Computed values

AM05 predicts that AlBN2 [P3m1] has a conduction-band effective mass of 0.49 m_e.